Pt2CrO6 [P42/mnm] / r²SCAN+U / largest atomic moment: 2.17 μB / magnetisation: 0.25 T / size of the spin polarisation at Fermi level: 99 % / lead of parallel spins over the best other order: 41 meV per magnetic atom
Na₂VBr₄ [Cmmm] / r²SCAN+U (remark: the magnetic order is undecided) / largest atomic moment: 2.63 μB / magnetisation: 0.18 T / lead of parallel spins over the best other order: 0.0 meV per magnetic atom
PbMnTeO₆ [P312] / r²SCAN+rVV10 / largest atomic moment: 2.49 μB / magnetisation: 0.00 T / lead of parallel spins over the best other order: -7 meV per magnetic atom
MnVF₈ [P2₁] / r²SCAN+U+rVV10 (remark: the magnetic order is undecided) / largest atomic moment: 3.15 μB / magnetisation: 0.00 T / lead of parallel spins over the best other order: 0.0 meV per magnetic atom
K₂GdReH₆ [Fm3̄m] / r2SCAN meta-GGA / largest atomic moment: 6.85 μB / magnetisation: 0.63 T / lead of parallel spins over the best other order: 1 meV per magnetic atom
Li₂CrVO₄ [R3̄m] / r²SCAN+U (remark: the magnetic order is undecided) / largest atomic moment: 2.42 μB / magnetisation: 0.00 T
ordered BaW₀.₅Mo₀.₅O₃ [Fm3̄m] / r2SCAN meta-GGA / largest atomic moment: 1.33 μB / magnetisation: 0.17 T / size of the spin polarisation at Fermi level: 100 % / lead of parallel spins over the best other order: 99 meV per magnetic atom
MnNiGe [P-62m] / DFT (PBE) / largest atomic moment: 3.14 μB / magnetisation: 0.94 T / size of the spin polarisation at Fermi level: 52 % / lead of parallel spins over the best other order: 51 meV per magnetic atom
Li₂MnSe₂ [Ibam] / r²SCAN+rVV10 / largest atomic moment: 4.03 μB / magnetisation: 0.00 T / lead of parallel spins over the best other order: -239 meV per magnetic atom
Mn₇Cu₂Bi₆Sb₂ [P3̄m1] / r²SCAN+rVV10 / largest atomic moment: 4.04 μB / magnetisation: 0.83 T / size of the spin polarisation at Fermi level: 52 % / lead of parallel spins over the best other order: 79 meV per magnetic atom
Ra₂MnPoO₆ [Fm3̄m] / r²SCAN+U / largest atomic moment: 2.92 μB / magnetisation: 0.00 T / lead of parallel spins over the best other order: -32 meV per magnetic atom
CsTi2ICl4 [C2/m] / r²SCAN+rVV10 / largest atomic moment: 1.38 μB / magnetisation: 0.00 T / lead of parallel spins over the best other order: -106 meV per magnetic atom
CeNb₃O₉ [Ima2] / r²SCAN+U / largest atomic moment: 0.91 μB / magnetisation: 0.00 T / lead of parallel spins over the best other order: -4 meV per magnetic atom
Ca2MnP2 [Ibam] / DFT (PBE) / largest atomic moment: 3.13 μB / magnetisation: 0.00 T / lead of parallel spins over the best other order: -435 meV per magnetic atom
Fe₁₁Co₃Ir₂ [Pm3̄m] / r2SCAN meta-GGA / largest atomic moment: 3.02 μB / magnetisation: 2.29 T / size of the spin polarisation at Fermi level: 42 % / lead of parallel spins over the best other order: 245 meV per magnetic atom
CuHgSi₂O₆ [Imma] / r2SCAN meta-GGA (remark: the magnetic order is undecided) / largest atomic moment: 0.71 μB / magnetisation: 0.04 T / lead of parallel spins over the best other order: 0.0 meV per magnetic atom
LiVF₄ [I4₁md] / r²SCAN+rVV10 / largest atomic moment: 1.51 μB / magnetisation: 0.37 T / lead of parallel spins over the best other order: 7 meV per magnetic atom
Be₃Mn₄As₂Te₄ [P4̄m2] / r²SCAN+rVV10 / largest atomic moment: 3.93 μB / magnetisation: 0.00 T / lead of parallel spins over the best other order: -475.3 meV per magnetic atom
TiVSb [P4/nmm] / r2SCAN meta-GGA / largest atomic moment: 1.41 μB / magnetisation: 0.00 T / size of the spin polarisation at Fermi level: 0.0 % / lead of parallel spins over the best other order: -56 meV per magnetic atom
Zr3Bi [Pm-3m] / r2SCAN meta-GGA / largest atomic moment: 0.11 μB / magnetisation: 0.06 T / size of the spin polarisation at Fermi level: 1 % / lead of parallel spins over the best other order: 0.5 meV per magnetic atom
K₄Mn₃F₁₂ [I4/mmm] / r²SCAN+U / largest atomic moment: 3.88 μB / magnetisation: 0.00 T / lead of parallel spins over the best other order: -14 meV per magnetic atom
BaFeAs₂ [P2₁/m] / DFT (PBE) / largest atomic moment: 2.14 μB / magnetisation: 0.00 T / size of the spin polarisation at Fermi level: 0.0 % / lead of parallel spins over the best other order: -103 meV per magnetic atom
FeGa₄N₅ [C2] / r2SCAN meta-GGA / largest atomic moment: 3.41 μB / magnetisation: 0.00 T / lead of parallel spins over the best other order: -430 meV per magnetic atom
V₇O₁₅ [P1] / HSE06 hybrid DFT / largest atomic moment: 1.47 μB / magnetisation: 0.11 T / lead of parallel spins over the best other order: -6 meV per magnetic atom
Pu2PTe [R-3m] / DFT (PBE) / largest atomic moment: 5.25 μB / magnetisation: 1.17 T / size of the spin polarisation at Fermi level: 96 % / lead of parallel spins over the best other order: 20 meV per magnetic atom
EuScIr4 [F-43m] / r2SCAN meta-GGA / largest atomic moment: 6.62 μB / magnetisation: 0.70 T / size of the spin polarisation at Fermi level: 60 % / lead of parallel spins over the best other order: 29 meV per magnetic atom
Mn₂O₃(OH) [C2/m] / r²SCAN+U / largest atomic moment: 3.40 μB / magnetisation: 0.65 T / lead of parallel spins over the best other order: -18 meV per magnetic atom
Tl₃W₂Br₉ [Cm] / r²SCAN+rVV10 / largest atomic moment: 1.26 μB / magnetisation: 0.00 T / lead of parallel spins over the best other order: -130 meV per magnetic atom
MgVO₃ [C2/m] / r²SCAN+U (remark: the magnetic order is undecided) / largest atomic moment: 0.72 μB / magnetisation: 0.18 T / lead of parallel spins over the best other order: 0.0 meV per magnetic atom
Rb₄(O₂)₃ [Fdd2] / r2SCAN meta-GGA / largest atomic moment: 0.24 μB / magnetisation: 0.00 T / size of the spin polarisation at Fermi level: 0.0 % / lead of parallel spins over the best other order: -5 meV per magnetic atom
LiMn₂TaO₆ [R3] / r2SCAN meta-GGA / largest atomic moment: 4.03 μB / magnetisation: 0.22 T / lead of parallel spins over the best other order: -65 meV per magnetic atom
LaNpIr₃In [P3̄m1] / r2SCAN meta-GGA / largest atomic moment: 3.51 μB / magnetisation: 0.00 T / size of the spin polarisation at Fermi level: 0.0 % / lead of parallel spins over the best other order: -13.2 meV per magnetic atom